[DFT-r2SCAN] YSi (Cmcm), jump of one host Si atom into a neighboring Si vacancy, 3.84 Å jump with fractional vector 0, 0, -1 (remark: not checked against measurements; not relaxed in its magnetic state): energy barrier = 3.21 eV
[DFT-r2SCAN] gold (Fm-3m, cubic), Co solute–vacancy exchange jump into a neighboring Au site, d = 2.92 Å, Δ(x, y, z) = (0, 0.5, 0.5) in fractional coordinates (remark: not checked against measurements): energy barrier = 0.50 eV